Computed values

Within r2SCAN with a full core hole, an O atom (neighbours Ga at 1.89 Å (which has 4 O), Ga at 1.89 Å (4 O), In at 2.27 Å (5 O), In at 2.28 Å (6 O); 2.49 Å from the defect) at an O vacancy (charge +2; the missing O was bonded to 3 In and 1 Ga; nearest metals Ga at 2.3 Å, In at 2.6 Å, In at 2.6 Å, In at 2.6 Å and Zn at 2.7 Å) in amorphous In-Ga-Zn oxide (In:Ga:Zn = 4:1:1) (1 eV broadening, energy scale calibrated to ZnO's measured peak) (remark: not checked against measurements; a learned potential made the glass) is found to have a peak cross-section of the O K-edge absorption (1st of 2 peaks) of 1.13 Mb and a peak cross-section of the O K-edge absorption (2nd of 2 peaks) of 1.05 Mb. Within DFT-HSE06, O on C's site with added H near the interface of nitrided SiO2 on the polar faces of 4H-SiC (3.3 Å into the 4H-SiC from interface 1, the Si face, (0001), of 4H-SiC against nitrided SiO2) (remark: one site in one model) is found to have a net spin moment (charge state +2) of 1 μB and a largest Hirshfeld spin of one atom, on Si (charge state +2) of 0.39 μB. the elementary step Hf(HF)NF3* → HfNF3* + HF* on HfN(100) with mixed Hf/N termination was studied in optB88-vdW//rev-vdW-DF2 (remark: the same calculation in rev-vdW-DF2 missed its lab check; freeing the products takes more than this barrier; a reactant or product has no intact minimum), where its activation barrier from the adsorbed reactant equals 0.45 eV. Within r2SCAN-D4//ωB97X-D3(BJ), the exchange reaction AlH2(C2H5)(g) + BH3(g) → AlH3(g) + BH2CH2CH3(g) (remark: not checked against measurements) is found to have a reaction enthalpy at 298 K of -22.6 kJ/mol. Within DFT-r2SCAN, a Ga atom (bonded to 4 O; 3.95 Å from the defect) at interstitial H (charge -1; as H on metal; nearest metals Zn at 1.6 Å, Ga at 1.7 Å, Ga at 3.2 Å, Ga at 3.5 Å and Zn at 3.6 Å) in amorphous In-Ga-Zn oxide (In:Ga:Zn = 2:3:1) (remark: not checked against measurements; a learned potential made the glass; usually not the lowest form at this charge; without the cell's charged background, about 0.2 eV higher per unit of positive charge; with the core hole its sign may differ) is found to have an initial-state Ga 1s binding-energy shift (relative to its element's mean in the defect-free film) of -0.59 eV and an initial-state Ga 1s binding-energy shift (relative to the same atom without the defect) of 0.08 eV. The vacancy-Ca pair (v_{O}–Ca_{Ga}) in monoclinic gallium oxide (on the O site with 3 Ga neighbours at a mean 1.91 Å and the Ga site with 6 O neighbours at a mean 2.00 Å, net spin 1 μB at charge 0 and 0 μB at charge -1, in a metastable form at charge -1) was studied in HISS (remark: one charge is never the lowest (negative U); the host also self-traps holes; such values missed their lab check), where its emission width at 0 K (hole capture at charge -1) equals 0.55 eV. Within B2GP-PLYP-D3(BJ)//ωB97X-D3(BJ), the gas-phase dissociative electron attachment e⁻ + Sc(OH)(OEt)2 → Sc(OH)(OEt)⁻ + OEt (remark: not checked against measurements; a structure keeps a stray imaginary mode) is found to have a thermochemical threshold energy at 0 K of 4.31 eV. The reaction Si2H6(g) → SiH3* + SiH3* (dissociative adsorption; SiH3 goes to the Ga atom and SiH3 to the P atom) at the two atoms of one dimer (bare Ga and bare P) on GaP(001)-2×4 mixed-dimer surface, clean (2.36 nm² cell) was studied in rev-vdW-DF2//r2SCAN+rVV10 (remark: r2SCAN+rVV10 missed its lab check on barriers; the path's product lies well above the lowest), where its activation barrier (from the adsorbed state) equals 0.97 eV, its transition-state energy (relative to the separated reactants) equals 0.59 eV, its reverse barrier equals 0.52 eV and its overall barrier (largest rise from any state to a later one) equals 0.97 eV. Within DFT-r2SCAN, vacancy-mediated migration of Ti in Al3 Ru2 [I4/mmm] (on Al's site, paired with a vacancy of Al) (remark: not checked against measurements; a lower, disordered structure isn't counted; an upper bound; activation energies built on it missed their lab check) is found to have a migration barrier (within the (001) plane) of 1.04 eV, a upper bound on the migration barrier (in all three dimensions) of 3.69 eV and a top of the highest hop in which the guest moves (above the lowest guest-vacancy pair) of 0.98 eV. Within DD-PBE0 on HSE06 geometries, the H-Al pair (H_{i}–Al_{Zr}) in HZO [Pc] (polar orthorhombic phase, Hf and Zr in alternate (001) planes, charge -1, spin 1/2, about C1 symmetry, nucleus: Hf with 7 O at 2.06 to 2.24 Å, 3.45 Å from the atom with the most spin) (remark: hardly checked against measurements for such a metal; this charge is never the stable one; the isotropic part lacks core polarization) is found to have an isotropic ¹⁷⁷Hf hyperfine coupling a of 29.5 MHz and an axial ¹⁷⁷Hf hyperfine coupling b (A∥ = a + 2b) of -0.76 MHz. Within r2SCAN+rVV10, AlN, layered hexagonal, buckling suppressed by constraint, cation-site dopants Mg (16.7%) and Hf (16.7%) (clamped to the wurtzite phase's (0001) plane at -3% biaxial strain, one quasi-random Al32Mg8Hf8N48 cell) is found to have an effective coordination number of Al of 3.2, a mean bond length of Al of 1.784 Å, an effective coordination number of Mg of 3.4, a mean bond length of Mg of 1.923 Å, an effective coordination number of Hf of 4.0 and a mean bond length of Hf of 1.992 Å. The substitutional-interstitial W-C pair (W on the Mo site) in molybdenum [Im-3m] (108-site supercell, 2.18 Å apart, sharing 4 host neighbours, C beside 5 Mo) was studied in RPBE on rescaled r2SCAN geometries (remark: not checked against measurements), where its binding energy (positive if they attract) equals -0.051 eV. Within PBEsol on HSE06 geometries, the vacancy-Be pair (v_{Ga}–Be_{Ga}) in gallium nitride (charge -2, spin 1, about C1 symmetry, nucleus: Ga with 4 N at 1.92 to 1.99 Å, 3.74 Å from the atom with the most spin) (remark: the isotropic part lacks core polarization) is found to have an isotropic ⁶⁹Ga hyperfine coupling a of -38.5 MHz and an axial ⁶⁹Ga hyperfine coupling b (A∥ = a + 2b) of 0.64 MHz. Within ωB97X-D3(BJ), gaseous SbCl3(PMe3) (name: trichloro(trimethylphosphine)antimony) is found to have a Sb-Cl distance (center to ligand) of 2.486 Å, a Sb-P distance of 2.524 Å, a smallest Cl-Sb-Cl angle of 116 degrees, a largest Cl-Sb-Cl angle of 117 degrees and a Cl-Sb-P angle of 79 degrees. P at the Zn position (P_{Zn}) in zinc-blende ZnS was studied in r2SCAN with HSE06 band edges (remark: the host's gap may be too narrow), where its transition level above valence band (+1/0) equals 1.81 eV, its transition level below conduction band (+1/0) equals 1.56 eV, its transition level above valence band (0/-1) equals 2.61 eV and its transition level below conduction band (0/-1) equals 0.77 eV. Measurements on ZnS (phase not stated) find a defect level above the valence band of 550 meV (for P, acceptor). Within r2SCAN-D4//ωB97X-D3(BJ), the gas-phase protolysis Cu(acac)2 + (CH3)2NNH2 → Cu(CH3N(CH3)NH)(acac) + Hacac (Hacac: acetylacetone (enol), acac: acetylacetonate) (remark: the same calculation in ωB97M-V missed its lab check on transition metals' reaction enthalpies) is found to have a reaction enthalpy at 298 K of 72.5 kJ/mol. Er at the Mg position (Er_{Mg}) in Cd1 Mg3 Te4 [P-43m] (an ordered alloy) was studied in r2SCAN+rVV10 with HSE06 band edges (remark: the carriers may be the host's own; this method missed its lab check), where its highest stable charge equals 1 e. the Nb_Pd defect 2.3 Å below the Pd(111) surface was studied in rev-vdW-DF2, where its height of Nb above the clean surface's top atoms equals -2.18 Å, its displacement of Nb from the lattice site equals 0.09 Å, its distance from Nb to the nearest Pd equals 2.70 Å, its Bader charge of Nb equals 1.52 e and its largest displacement of a host atom equals 0.04 Å. subsurface O interstitial in Ru(10-11) (the most weakly bound atom of an adsorbed layer of 4.5 O atoms/nm² (3 per cell), with the others left on the surface, most stable site up to 2.15 Å deep) was studied in RPBE on rescaled rev-vdW-DF2 geometries (remark: the same calculation in rev-vdW-DF2 missed its lab check on pure metals), where its energy relative to O on the surface equals 2.79 eV. Cr at the Si position (Cr_{Si}) in zinc-blende silicon carbide (charge +1, 1 unpaired electron) was studied in DFT-r2SCAN, where its displacement of Cr from the lattice site equals 0.00 Å. An O atom (bonded to 2 In and 1 Ga at 1.84 to 2.15 Å) in amorphous mixed oxide of indium, gallium and zinc in the atomic proportions 1:1:2 (defect-free, quenched sample 8) was studied in DFT-r2SCAN (remark: such values missed their lab check; a learned potential made the glass), where its quadrupole coupling C_Q of ¹⁷O equals 4.45 MHz and its field-gradient asymmetry η equals 0.63. MeOH adsorbed on bare rutile GeO2(110) (coverage 0.93 per nm², intact) was studied in r2SCAN+rVV10, where its shortest bond from adsorbate O to surface Ge equals 1.99 Å, its shortest hydrogen bond (O-H···O, from the adsorbate's H to the acceptor) equals 1.64 Å, its largest change in O-H bond length on adsorption equals 0.060 Å, its largest change in C-O bond length on adsorption equals 0.029 Å and its largest change in C-H bond length on adsorption equals -0.007 Å. The ligand transfer F* + Sn(CH3)4 → CH3* + SnF(CH3)3, which hands CH3 to a top Si atom (originally bonded to 3 O and 1 F) on α-cristobalite SiO2(101) at a surface fluorine density of 4.9 nm⁻² (1.63 nm² cell) was studied in ωB97M-V//r2SCAN+rVV10 (remark: not checked against measurements), where its adsorption energy before reaction (negative if bound) equals -0.43 eV, its reaction energy (from the separated reactants to the separated products) equals 0.26 eV, its reaction energy (from the separated reactants to the adsorbed products, before desorption) equals -0.32 eV and its desorption energy of the gaseous product equals 0.58 eV. Decohesion at a (111) layer of tin atoms substituting for copper in copper [Fm-3m] (18.09 Sn per nm² or 1 per primitive cell of the plane, neutral cell, cut between atomic planes 2.06 Å apart) was studied in DFT-r2SCAN (remark: not checked against measurements), where its relaxed work of separation (both faces together) equals 1.257 J/m².